DFT-HSE06 run on tetragonal Ca₄ClPS₂ (space group I4/mmm) finished: bulk modulus B = 51 GPa